Simulation summary

| formula | symmetry | case | method | remark | result |
|---|---|---|---|---|---|
| monoclinic hafnium dioxide | P21/c | pair made of hafnium-site lanthanum and oxygen-site sulfur (La_Hf–S_O), defect charge +1, O site with CN = 3, host d(O–Hf) = 2.04–2.14 Å | r²SCAN | such values missed their lab check | initial-state ΔBE(O 1s) vs. defect-free crystal (single atom at r = 4.3 Å from defect center) 0.47 eV; initial-state ΔBE(O 1s) vs. defect-free crystal (single atom at r = 4.5 Å from defect center) 0.65 eV; initial-state ΔBE(O 1s) vs. defect-free crystal (single atom at r = 5.1 Å from defect center) 0.39 eV |
| alpha-stannous oxide | - | pair made of tin-site indium and tin-site yttrium (In_Sn–Y_Sn), defect charge of 0 | r²SCAN | such values missed their lab check | initial-state O 1s BE shift vs. the perfect crystal (avg. of 2 atoms, 2.8 Å from defect center) -0.08 eV; initial-state O 1s BE shift vs. the perfect crystal (avg. of 2 atoms, 3.0 Å from defect center) -0.23 eV; initial-state O 1s BE shift vs. the perfect crystal (avg. of 2 atoms, 3.8 Å from defect center) -0.11 eV; initial-state O 1s BE shift vs. the perfect crystal (avg. of 2 atoms, 3.9 Å from defect center) -0.13 eV |
| cubic yttrium(III) oxide | - | pair made of yttrium-site zirconium and the yttrium vacancy (Zr_Y–V_Y), charge state -2, on the Y site with 6 O neighbors at 2.28 Å and the Y site with 6 O neighbors at 2.25–2.33 Å | r²SCAN | such values missed their lab check | initial-state ΔBE(O 1s) vs. defect-free crystal (single atom at r = 1.5 Å from defect center) -0.72 eV; initial-state ΔBE(O 1s) vs. defect-free crystal (single atom at r = 1.6 Å from defect center) -0.56 eV; initial-state ΔBE(O 1s) vs. defect-free crystal (single atom at r = 2.9 Å from defect center) -0.20 eV; initial-state O 1s BE shift vs. pristine bulk (one atom at 3.0 Å from the defect center, lower-valued of 2 distinct environments there) -1.21 eV; initial-state O 1s core-level binding energy shift relative to the pristine crystal for an atom 3.0 Å from the defect center (higher value of 2 inequivalent site types at that distance) -0.34 eV; initial-state O 1s BE shift vs. pristine bulk (one atom at 3.3 Å from the defect center, lower-valued of 2 distinct environments there) -1.21 eV |
| zircon-type hafnium orthosilicate | - | pair made of silicon on the hafnium site and hafnium-site titanium (Si_Hf–Ti_Hf), defect charge of 0 | r²SCAN | such values missed their lab check | initial-state ΔBE(O 1s) vs. defect-free crystal (single atom at r = 3.9 Å from defect center) 0.08 eV |
| monoclinic zirconium oxide | - | pair made of zirconium-site hafnium and zirconium-site yttrium (Hf_Zr–Y_Zr), defect charge of -1 | r²SCAN | such values missed their lab check | initial-state ΔBE(O 1s) vs. defect-free crystal (single atom at r = 4.7 Å from defect center) -0.27 eV |
| hexagonal lanthanum(III) oxide | P-3m1 | pair made of oxygen-site fluorine and lanthanum-site germanium (F_O–Ge_La), charge state +2, at the O site with 6 La neighbors at 2.73 Å | r²SCAN | such values missed their lab check | initial-state O 1s BE shift vs. the perfect crystal (avg. of 2 atoms, 1.8 Å from defect center) 1.16 eV; initial-state ΔBE(O 1s) vs. defect-free crystal (single atom at r = 3.1 Å from defect center) 1.15 eV; initial-state ΔBE(O 1s) vs. defect-free crystal (single atom at r = 3.2 Å from defect center) 1.05 eV; initial-state O 1s BE shift vs. the perfect crystal (avg. of 2 atoms, 3.4 Å from defect center) 0.20 eV; initial-state O 1s BE shift vs. the perfect crystal (avg. of 2 atoms, 4.3 Å from defect center) 0.14 eV |